Calculated properties

Task: estimate the harmonic transition-state theory on rev-vdW-DF2 result for dissociation of adsorbed Al(CH3)2Cl into Al(CH3)2* and Cl* on the Al/Co-terminated (110) surface of CoAl at a Cl precoverage of 6.6 nm⁻² (supercell area of 0.91 nm²) (remark: this method missed its lab check on clean surfaces' barriers; the program warned about an electronic state; the layer rearranges into a higher form than its reference, and a lower one may exist; any barrier to entering the layer is left out; no saddle, and the path may rise further; may be too fast, as any rise to the separated fragments isn't counted).
Answer: log10 of the probability of reaction per impinging gas molecule at 300 °C, provided the layer does not block it -7.8

Task: estimate the DFT-r2SCAN result for the recoil ejection of GeCl from the surface of Si0.5Ge0.5(100)-(2 × 1) with singly H-capped dimer atoms and 6.5 × 10¹⁴ cm⁻² of H replaced by Cl (collective outward-normal kick to GeCl, 2 Ge-Ge and 1 Ge-Si surface bonds, Ge 2.05 Å below the highest atom, 1.22 nm² cell, 0 K) (remark: not checked against measurements).
Answer: frozen-fragment dissociation energy for loss of neutral GeCl 5.07 eV

Task: estimate the r2SCAN+rVV10//rev-vdW-DF2 result for SiH3SiH2SiH2 adsorbed on Ru/Si-terminated CsCl-type RuSi(110) precovered with 3.1 PF3 per nm² (supercell area of 0.97 nm²) (remark: the same calculation in rev-vdW-DF2 missed its lab check on clean surfaces; an adsorbate has partly split).
Answer: formation energy with SiH4(g) and H2(g) as reference states -2.51 eV and adsorption energy relative to that on the clean surface (positive = destabilized) 1.04 eV

Task: estimate the LAK on r2SCAN geometries result for an O atom (bonded to 1 Ga and 2 Zn; to 1 Ga and 3 Zn without the defect; 2.80 Å from the defect) at an O vacancy holding one H (charge -1; as H on metal; the missing O was bonded to 2 Ga and 1 Zn; nearest metals Zn at 1.8 Å, Ga at 1.8 Å, Ga at 2.4 Å, Ga at 3.0 Å and Ga at 3.2 Å) in non-crystalline Ga-Zn oxide of metal composition Ga:Zn = 2:1 (remark: such values missed their lab check; a learned potential made the glass; it may ionize in a larger cell; metals trap two of the electrons).
Answer: nuclear quadrupole coupling constant C_Q of ¹⁷O 3.85 MHz

Task: estimate the DFT-PBEsol result for the band of the bend of OH bonded to Hf and Si (mixed with the Si-O stretch of OH bonded to Si; one mode per cell) at the reacting site before the step O-Hf(OMe)3* + H2S → O-Hf(OMe)2(SH)* + MeOH (earlier: Hf(OMe)4 monomer binds at O-H and loses OMe as MeOH) on α-cristobalite SiO2(101) with 4.9 single silanols per nm² (1.6 nm² cell) (remark: not checked against measurements; rough, from few k-points).
Answer: I_IR per cell (in-plane, x + y) 140 km/mol

Q: What does ωB97M-V/SMD//B3LYP-D4 give for transition state no. 3 for the aqueous hydrolysis of the Ge-Si bond in the SiGe cluster model Ge(SiH3)(OH)2-SiH3 by H2O (4 further explicit waters, in pure water, associative path; at this point: H transfer)?
A: The q_IAO(central Ge) is 1.32 e and the IAO partial charge of the leaving silicon atom is -0.04 e.

Q: What does rev-vdW-DF2 give for CHOH on the Al/Cu-terminated η2-CuAl(001) surface, with a the longest and b the shortest cell axis?
A: The net charge of the adsorbed species by Bader analysis is -1.50 e, the work function change upon adsorption at one adsorbate per 1.23 nm² is -0.19 eV and the highest harmonic vibrational frequency of the adsorbate is 3537 1/cm.

Q: What does CCSD(T) with a fixed core hole on r2SCAN+rVV10 geometries give for a C atom (bonded to 3 H and N) of gaseous methylamine (MeNH2) (molecule in vacuo)?
A: The C 1s CLS relative to C coordinated to 4 H in an isolated CH4 molecule is 0.74 eV.

Task: estimate the DD-PBE0 on HSE06 geometries result for a Lu_Hf-Cu_i pair in baddeleyite-type hafnium oxide (charge +1, spin 1/2, about C1 symmetry, nucleus: O with 1 Cu at 1.92 Å and 3 Hf at 2.14 to 2.21 Å, 1.92 Å from the atom with the most spin).
Answer: ¹⁷O Fermi contact term -39.8 MHz, anisotropic ¹⁷O hyperfine coupling constant b (A∥ = a + 2b) -16.7 MHz, oxygen-17 quadrupole coupling constant (QCC) -3.25 MHz and Voronoi spin population of the atom 0.093 electrons

Task: estimate the HSE06 ΔSCF on r2SCAN+rVV10 geometries result for a surface Zr atom (bonded to 6 O, and to Cl of the adsorbate; 1.2 Å below the adsorbate-free surface's top heavy atom) beside intact adsorbed TaCl5 on hydroxylated (-111) face of monoclinic-phase ZrO2 bearing 4.5 bridging OH groups per square nanometer (surface concentration Γ = 0.75 nm⁻²) (remark: its lab check passed, but had no case like this; a bond of the surface opens; less sure for a transition metal in a compound).
Answer: XPS chemical shift of Zr 3d5/2 from the substrate component 0.55 eV

Q: What does r2SCAN with half a core hole give for an O atom (neighbours Ga at 1.88 Å (which has 5 O), Ga at 1.91 Å (5 O), Ga at 1.95 Å (5 O)) in non-crystalline In-Ga oxide of metal composition In:Ga = 1:5 (quenched structure 8, no defects, broadening of 1 eV, energy axis shifted so the ZnO peak matches experiment) (remark: not checked against measurements; a learned potential made the glass)?
A: The maximum cross-section σ_max of the 1st of 3 O K-edge absorption peaks is 1.04 Mb, the cross section at the 2nd of 3 maxima in the O K-edge NEXAFS is 0.92 Mb and the maximum cross-section of the 3rd of 3 peaks in the O K-edge absorption spectrum is 1.16 Mb.

Task: estimate the DD-r2SCAN result for Hf on Si's site next to Mg on Si's site in β-Si3N4 (P63/m) (net spin 1 μB at charge -1 and 0 μB at charge -2) (remark: such values missed their lab check).
Answer: photoluminescence linewidth at 0 K for recombination of a conduction-band electron with the defect in charge state -1 0.60 eV and 0 K emission peak width (FWHM) for capture of a VBM hole by the -2 charge state 0.56 eV

Q: What does HSE06 + one-dimensional multiphonon theory give for Ru_Ge in rutile germanium dioxide (overall spin moment 3 μB when the defect charge is +1, 2 μB when it is 0) (remark: other routes probably dominate; such values missed their lab check badly, and real capture can be far faster)?
A: The σ_p(T = 300 K) for direct multiphonon capture of a hole at a defect of charge 0 is 1.7e-22 cm², the σ_p(T = 150 K) for direct multiphonon capture of a hole at a defect of charge 0 is 2.4e-22 cm², the σ_p(T = 450 K) for direct multiphonon capture of a hole at a defect of charge 0 is 1.4e-22 cm², the direct multiphonon rate coefficient for hole capture at T = 300 K into the defect with initial charge q = 0 is 1.7e-15 cm³/s and the local Arrhenius activation energy of the cross-section for capturing a hole at charge 0, near 300 K is -0.01 eV.

Q: What does ωB97M-V//ωB97X-D3(BJ) give for the gas-phase dissociative electron attachment e⁻ + Co(CO)2(NO)(NMe3) → Co(CO)(NO)(NMe3)⁻ + CO (remark: not checked against measurements; spin-contaminated)?
A: The thermochemical onset at 0 K is 0.64 eV.

Task: estimate the r2SCAN ΔSCF result for a Zn atom (neighbours O at 1.93, 1.97, 2.01 and 2.02 Å; nearest metal In at 3.07 Å; 2.23 Å from the defect) at an O vacancy (charge +2; the missing O was bonded to 2 In and 1 Zn; nearest metals Zn at 2.2 Å, In at 2.3 Å, In at 2.9 Å, Ga at 3.0 Å and In at 3.6 Å) in amorphous multicomponent oxide with In, Ga and Zn cations in a mole ratio of 10:1:1 (remark: not checked against measurements; a learned potential made the glass; without the cell's charged background, about 0.2 eV higher per unit of positive charge).
Answer: Zn 2p XPS binding energy shift vs. the mean over Zn atoms in the defect-free film 0.04 eV

Task: estimate the HSE06 at r2SCAN's lattice result for a H_i-O_i pair in cubic yttrium oxide (Ia-3, No. 206) (charge -1, C1 symmetry, local vibrational mode: the 2nd highest of 5, a bend or wag of H across its bond to O).
Answer: harmonic vibrational wavenumber 1698 1/cm

Task: estimate the r2SCAN on HSE06 geometries result for a Bi_Ge-V_Ge pair in alpha-germanium (at the measured lattice, charge 0, spin 1/2, about Cs symmetry, nucleus: Ge with 4 Ge at 2.44 to 2.46 Å, 4.18 Å from the atom with the most spin, mean of 2 alike) (remark: probably depends on the cell's size; sensitive to the k-mesh).
Answer: Voronoi spin population of the atom 0.018 electrons

Task: estimate the r2SCAN+rVV10 result for one Ar atom in amorphous WO3 (at one cell's lowest site, centred 3.15 Å from the nearest atom of the undisturbed glass, closest contact Ar to O 3.19 Å, at rest) (remark: a learned potential made the glass; its cells are open ones, with large voids).
Answer: guest harm. vib. freq. (highest, glass fixed) 70 1/cm, 2nd highest harmonic normal-mode frequency of the gas species with the glass network fixed 40 1/cm and harmonic wavenumber ν̃ of the 3rd highest guest mode in a rigid glass matrix 20 1/cm

Task: estimate the LAK on r2SCAN geometries result for an O atom (bonded to 3 Ga; 3.27 Å from the defect) at interstitial H (charge -1; as H on metal; nearest metals Ga at 1.6 Å, Ga at 2.0 Å, Ga at 3.1 Å, Ga at 3.6 Å and Ga at 3.6 Å) in Ga2O3 with an amorphous structure (remark: such values missed their lab check; a learned potential made the glass; usually not the lowest form at this charge).
Answer: nuclear quadrupole coupling constant C_Q of ¹⁷O 5.50 MHz

Task: estimate the DFT-r2SCAN result for an In atom (bonded to 5 O; 3.70 Å from the defect) at interstitial H (charge +1; as a hydroxyl; nearest metals Ga at 2.5 Å, Ga at 2.5 Å, Ga at 3.3 Å, Zn at 3.4 Å and Ga at 3.5 Å) in amorphous In-Ga-Zn oxide (In:Ga:Zn = 1:3:2) (remark: not checked against measurements; a learned potential made the glass; without the cell's charged background, about 0.2 eV higher per unit of positive charge; with the core hole its sign may differ).
Answer: ΔE_B(In 1s, initial state) with respect to the pristine-film In average 0.26 eV and initial-state ΔBE(In 1s) vs. the same atom without the defect 0.03 eV

Q: What does RPBE ΔSCF on r2SCAN+rVV10 geometries give for an O atom (in C11H19O2; bonded to C, and to 2 Mo of the surface; one of 2 alike) of reacted 2,2,6,6-tetramethyl-3,5-heptanedione (enol) (split into C11H19O2 (on Mo) and H (on O)) on O(2×1)/Mo(110) with threefold-hollow adsorption at θ_O = 0.5 (surface concentration Γ = 0.55 nm⁻²) (remark: not checked against measurements; other products may be lower)?
A: The core-level O 1s binding-energy shift (relative to O bonded to C in gaseous Hthd, after adding the adsorbate-free surface's work function) is 0.15 eV.

Q: What does DFT-r2SCAN give for the recoil ejection of Si from the surface of bare C54-TiSi2(001) (kick 25° from the outward normal at a random open azimuth to the Si atom, which has 4 Si-Ti and 3 Si-Si bonds to the surface and is outermost, 1.57 nm² cell at 0 K) (remark: not checked against measurements)?
A: The E_removal (neutral Si to infinite separation, unrelaxed) is 5.42 eV.

Task: estimate the HSE06 on r2SCAN+rVV10 geometries result for wurtzite AlN with 8.33% Ca and 8.33% Ti on the cation sublattice ((0001)-oriented film at +2% epitaxial strain, biaxial, one Al40Ca4Ti4N48 special quasirandom structure, uniform switching through the hexagonal layered (h-BN-type) phase) (remark: not checked against measurements).
Answer: ΔE_sw (switching barrier) 232.0 meV per formula unit

Task: estimate the BEEF-vdW on rev-vdW-DF2 geometries result for an ordered monolayer of the phosphonic acid C12H27O3P (R-PO(OH)2 → RPO3H* + ½ H2, R = dodecyl) on clean nickel (111) surface (1-molecule cell, 3.21 molecules/nm²) (remark: this kind of calculation missed its lab check; such changes were mostly too negative).
Answer: work function shift relative to the uncoated surface -0.81 eV

Task: estimate the HSE06 on r2SCAN geometries result for an In atom (bonded to 6 O; 3.90 Å from the defect) at interstitial H (charge -1; as H on metal; nearest metals In at 1.8 Å, In at 2.2 Å, Zn at 2.8 Å, In at 3.2 Å and Ga at 3.4 Å) in amorphous multicomponent oxide with In, Ga and Zn cations in a mole ratio of 3:2:1 (remark: such values missed their lab check, which had only other elements; a learned potential made the glass; usually not the lowest form at this charge).
Answer: indium-115 quadrupolar coupling C_Q 365 MHz

Q: What does LAK on r2SCAN geometries give for a Zn atom (bonded to 4 O; 3.92 Å from the defect) at interstitial H (charge -1; as H on metal; nearest metals Zn at 1.6 Å, Zn at 1.7 Å, Zn at 3.1 Å, Zn at 3.5 Å and Ga at 3.5 Å) in non-crystalline Ga-Zn oxide of metal composition Ga:Zn = 1:5 (remark: such values missed their lab check; a learned potential made the glass; usually not the lowest form at this charge; includes a lasting rearrangement of the glass)?
A: The ⁶⁷Zn quadrupole coupling constant (C_Q) is -32.1 MHz.

Task: estimate the DFT-PBEsol result for Ni at the coincidence interface of Rh(111) with O-terminated α-quartz SiO2(0001) (one solute atom per 0.81 nm², matched at 13:4 surface cells, rotated by 13.9°, SiO2 strained by -1.5% and -1.5%) (remark: the same calculation in r2SCAN missed its lab check; an idealized interface, with no sites tried inside the SiO2; the fracture surfaces are metastable; the bare oxygen-rich face may have a lower form).
Answer: free-surface minus interface segregation energy per solute atom (Rice-Wang, negative = embrittling), with the solute on the Rh fracture surface 0.06 eV

Task: estimate the HSE06 on r2SCAN geometries result for an O atom (bonded to 3 In and 1 Zn; 2.83 Å from the defect) at interstitial H (charge -1; as a hydroxyl; nearest metals Zn at 2.5 Å, In at 2.5 Å, In at 2.7 Å, In at 2.8 Å and In at 3.0 Å) in amorphous multicomponent oxide with In, Ga and Zn cations in a mole ratio of 4:1:1 (remark: such values missed their lab check; a learned potential made the glass; metals trap two of the electrons, and in HSE06 such forms are almost never as stable as charge +1; includes a lasting rearrangement of the glass; the sign means little, as η is near 1).
Answer: nuclear quadrupole coupling constant C_Q of ¹⁷O 2.29 MHz

Q: What does DFT-r2SCAN give for a Mg_Si-F_i pair in 4H-silicon carbide (4H polytype, charge -1, C1 but nearly Cs symmetry, local vibrational mode: the 6th highest of 6 found about its light atoms, in a phonon gap) (remark: its lab check passed, but had no case like this; the structure changed as it relaxed; further local modes may be missing)?
A: The harmonic vibrational wavenumber is 651 1/cm, the harmonic wavenumber ν̃ of the ²⁶Mg-labelled defect (²⁶Mg replacing ²⁴Mg) is 645 1/cm and the harmonic wavenumber for ¹²C → ¹³C isotopic substitution at a site 1.43 Å from the F atom of the defect is 645 1/cm.

Q: What does PBEsol + non-self-consistent spin-orbit coupling on rescaled r2SCAN geometries give for a free-standing 1.19 nm thick (111) film of Au (Fm-3m) (5 atomic layers, with 6.8 H atoms/nm² adsorbed in an ordered layer on the top face, 300 K, current along [10-1]) (remark: not checked against measurements)?
A: The Sharvin conductance per unit width with E_F shifted by -0.2 eV is 10.3 G₀/nm, the Sharvin conductance per unit width with E_F shifted by -0.1 eV is 9.94 G₀/nm, the Sharvin conductance per unit width with E_F shifted by +0.1 eV is 10.7 G₀/nm and the Sharvin conductance per unit width with E_F shifted by +0.2 eV is 11.2 G₀/nm.

Q: What does rev-vdW-DF2 give for Ni(Me-amd) adsorbed on Si-terminated NiSi2(111) precovered with 15.6 Si per nm² (1.15 nm² cell, Me-amd: N,N'-dimethylacetamidinate) (remark: the surface itself rearranges; the layer rearranges into a lower form than its reference)?
A: The nearest surface Si distance from adsorbate Ni is 2.35 Å, the nearest surface Si distance from adsorbate N is 1.79 Å, the intra-adsorbate Ni–N bond length is 1.97 Å, the r_max(C–N), adsorbate-internal bonds is 1.47 Å and the C-C bond length of the adsorbed species is 1.51 Å.

Q: What does RPBE//rev-vdW-DF2 give for the WSi2(112) surface reaction WO2* → WO* + O* (tetragonal structure, Si-terminated slab, 12.1 at./nm² of preadsorbed O) (supercell area of 1.24 nm²) (remark: the surface itself rearranges; the layer rearranges into a higher form than its reference, and a lower one may exist; may include a further rebuilding of the surface; any barrier to entering the layer is left out; no saddle, and the path may rise further)?
A: The highest energy on the proposed pathway, relative to the vapour-phase reactant is -1.58 eV.